Computed values

RbLiO2 in C2/m; r²SCAN; temperature derivative of the energy gap near 300 K at constant lattice parameters, from r2SCAN lattice dynamics -1.377 meV/K
ThCN in C2/m; r²SCAN; formation energy -1.14 eV per atom